1. zinc-blende Si0.5Ge0.5, (001) biaxial strain, ε = -0.8%: PET-OMat-S (machine-learned potential) strain energy 1.371 meV per atom, average in-plane stress (tensile positive) -1.199 GPa
2. Al3NP2 (space group P3m1, trigonal), (11-20) biaxial strain, ε = -1.6%: PBEsol+D3(BJ) strain energy 5.830 meV per atom, average in-plane stress (tensile positive) -3.564 GPa
3. InN, (0001) biaxial strain, ε = +4.5%: revPBE+D3(BJ) strain energy 42.14 meV per atom, average in-plane stress (tensile positive) 9.044 GPa
4. HSeY (space group P-6m2, hexagonal), [11-20] axis strained uniaxially by +2.4%: MACE-MPA-0+D3(BJ) (machine-learned potential) strain energy 4.587 meV per atom, uniaxial stress (tension positive) 3.674 GPa
5. ceria (CeO2), [111] axis strained uniaxially by +1%: SevenNet-0 (machine-learned potential) strain energy 0.507 meV per atom, uniaxial stress (tension positive) 1.194 GPa
6. Al3Cu2 (space group P-3m1, trigonal), (0001) biaxial strain, ε = +1%: EAM (force field) strain energy 3.611 meV per atom, average in-plane stress (tensile positive) 4.217 GPa
7. ordered In0.5Ga0.5N (space group R3m, rhombohedral), [0001] axis strained uniaxially by +1.2%: LDA strain energy 1.716 meV per atom, uniaxial stress (tension positive) 3.440 GPa
8. CSi (space group P-6m2, hexagonal), -1.5% biaxial strain in (0001), no Poisson relaxation: GFN1-xTB (tight binding) strain energy 14.75 meV per atom, average in-plane stress (tensile positive) -10.32 GPa
9. CLi (space group Immm, orthorhombic), (001) biaxial strain, ε = +1.6%: PET-OMAD-S+D3(BJ) (machine-learned potential) strain energy 2.258 meV per atom, average in-plane stress (tensile positive) 2.064 GPa
10. Sb2SrZn2 (space group P-3m1, trigonal), (0001) biaxial strain, ε = +4.5%: PBEsol strain energy 30.20 meV per atom, average in-plane stress (tensile positive) 3.627 GPa
11. Zn2STe (space group R3m), -1% uniaxial strain along [0001]: Stillinger-Weber (force field) strain energy 0.738 meV per atom, uniaxial stress (tension positive) -0.967 GPa
12. AlN, [11-20] axis strained uniaxially by +1.5%: TPSS strain energy 2.259 meV per atom, uniaxial stress (tension positive) 4.642 GPa
13. cubic perovskite KO3Ta, +2% biaxial strain in (001), no Poisson relaxation: r²SCAN strain energy 15.55 meV per atom, average in-plane stress (tensile positive) 9.656 GPa
14. BGaP2 (space group R3m, rhombohedral), [11-20] axis strained uniaxially by +1.5%: PBE strain energy 2.004 meV per atom, uniaxial stress (tension positive) 2.570 GPa
15. diamond (C), [001] axis strained uniaxially by -0.8%: PBE strain energy 1.181 meV per atom, uniaxial stress (tension positive) -8.287 GPa
16. fluorite-type PtGa2 (space group Fm-3m), +2% biaxial strain in the (110) plane, other dimensions held: PBEsol (remark: doubtful) strain energy 11.72 meV per atom
17. Al, (001) biaxial strain, ε = -0.75%: PBE+D4 (remark: doubtful: the k-mesh, or the interpolation on it, may be too coarse) strain energy 1.424 meV per atom, average in-plane stress (tensile positive) -1.777 GPa
18. MoSi2-type Al2Os, (110) biaxial strain, ε = -1%: LDA strain energy 4.134 meV per atom, average in-plane stress (tensile positive) -4.996 GPa
19. ordered In0.5Al0.5N (space group R-3m, rhombohedral), (0001) biaxial strain, ε = +1%: PBE strain energy 3.201 meV per atom, average in-plane stress (tensile positive) 4.546 GPa
20. CY2 (space group R-3m, rhombohedral), (0001) biaxial strain, ε = +1.5%: r²SCAN strain energy 6.182 meV per atom, average in-plane stress (tensile positive) 2.724 GPa
21. Hf2Pd (space group I4/mmm, tetragonal), (001) biaxial strain, ε = -0.5%: SevenNet-0 (machine-learned potential) strain energy 0.375 meV per atom, average in-plane stress (tensile positive) -0.605 GPa
22. β-cristobalite SiO2 (space group I-42d), +2.25% biaxial strain in the (001) plane: PBE+D3(BJ) strain energy 1.869 meV per atom, average in-plane stress (tensile positive) 0.969 GPa
23. AlAs, [111] axis strained uniaxially by +0.75%: LAK strain energy 0.585 meV per atom, uniaxial stress (tension positive) 1.077 GPa
24. AlB2N3 (space group I-4m2, tetragonal), (100) biaxial strain, ε = +1%: PBEsol strain energy 3.391 meV per atom, average in-plane stress (tensile positive) 7.488 GPa